Si-I, substitutional Se complexed with interstitial Ni, charge +1, spin 1/2, about Cs symmetry, nucleus: Se with 1 Ni at 2.43 Å and 4 Si at 2.46 to 2.68 Å, part of the defect, 2.49 Å from the atom with the most spin; HSE (remark: probably depends on the cell's size; the isotropic part lacks core polarization; in a test radical the isotropic part was over 25% off the all-electron value); isotropic ⁷⁷Se hyperfine coupling a: 1860 MHz; axial ⁷⁷Se hyperfine coupling b (A∥ = a + 2b): -6.71 MHz
zinc-blende InP (space group F4̄3m), Se substituting for P complexed with a P vacancy defect, charge +1, spin 1/2, about C1 symmetry, nucleus: Se with 4 In at 2.67 to 3.10 Å, part of the defect, 6.17 Å from the atom with the most spin; HSE (remark: this charge is never the stable one; the isotropic part lacks core polarization; in a test radical the isotropic part was over 25% off the all-electron value); isotropic ⁷⁷Se hyperfine coupling a: 141 MHz; axial ⁷⁷Se hyperfine coupling b (A∥ = a + 2b): 4.74 MHz